First-principles data

When MgSc₂In (No. 47) is calculated with DFT-HSE06, the calculated band gap Eg is 0.00 eV.